Computed values

When H_i point defect near the interface of a-HfO2 on a-SiO2 (amorphous HfO2 layer, 4.0 Å away from interface 2, bonded to 1 oxygen when the charge is +1 and to 3 hafnium when it is -1) is calculated with TASK (remark: one site in one model; a metastable level in HSE06; the H stays a proton, with its electrons on the stack's own atoms; not converged with the cell's size; its depth differs with its charge; the same calculation in HSE06 missed its lab check), the 0/-1 trap level above the valence band edge of amorphous HfO2 is 2.27 eV.
When an O vacancy near the interface of amorphous HfO2 on amorphous Al2O3 (0.5 Å into the amorphous HfO2 from interface 2, at a site bonded to 1 Al + 3 Hf) is calculated with r²SCAN (remark: one site in one model; a metastable level in HSE06; not converged with the cell's size; a lower structure may be missing; the same calculation in HSE06 missed its lab check), the +2/+1 trap level above the valence band edge of amorphous HfO2 is 3.50 eV.